Calculations on a Cr(Mg) center in non-crystalline Al28.57Mg14.29O57.14 with DFT-HSE06 (remark: this method failed its lab check; a learned potential made the glass; often metastable) yield a standard deviation over sites of the transition level above valence band (+3/+2) of 0.65 eV and a standard deviation over sites of the transition level above valence band (0/-1) of 0.26 eV.
Calculations on an Ag(i) center in non-crystalline Si0.4286N0.5714 with DFT-HSE06 (remark: this method failed its lab check in oxides; a learned potential made the glass; the carrier often lies away from the defect; often metastable) yield a standard deviation over sites of the transition level above valence band (+3/+1) of 0.36 eV.
With DFT-HSE06, we obtain for a copper dopant on an indium site in amorphous indium-gallium-zinc-oxygen (14.3 at.% In, 14.3 at.% Ga, 14.3 at.% Zn and 57.1 at.% O) (remark: this method failed its lab check; a learned potential made the glass) a standard deviation over sites of the transition level above valence band (0/-1) of 0.30 eV.
With DFT-HSE06, we obtain for a F(N) center in non-crystalline N40O20Si40 (remark: this method failed its lab check in oxides; a learned potential made the glass) a standard deviation over sites of the transition level above valence band (+2/+1) of 0.40 eV.
Calculations on Cu on Al's site in amorphous HfAl2O5 with DFT-HSE06 (remark: this method failed its lab check; a learned potential made the glass) yield a standard deviation over sites of the transition level above valence band (0/-1) of 0.40 eV and a standard deviation over sites of the transition level above valence band (-1/-2) of 0.49 eV.
Calculations on a Pd(Ti) center in non-crystalline O66.67Ti33.33 with DFT-HSE06 (remark: this method failed its lab check; a learned potential made the glass) yield a standard deviation over sites of the transition level above valence band (-1/-2) of 0.51 eV, a standard deviation over sites of the transition level above valence band (-2/-3) of 0.20 eV and a standard deviation over sites of the transition level above valence band (-3/-4) of 0.35 eV.